compound & system & method & WBI(Ru–NH3) & Wiberg bond order of the Ru–hydroxide bond & smallest Wiberg bond order among the Ru–OH2 bonds & largest Ru–water Wiberg bond order \\
\hline
[Ru(NH3)(OH)(H2O)4]²⁺ in aqueous solution & spin-1/2 octahedral complex & ωB97M-V/SMD//B3LYP-D4 with no outer waters & 0.49 & 0.80 & 0.27 & 0.32 \\
[Ru(NH3)2(OH)(H2O)3]+ in water & octahedral, spin multiplicity 1 & ωB97M-V/SMD//B3LYP-D4 with no outer waters & 0.42 & 0.45 & 0.22 & 0.23 \\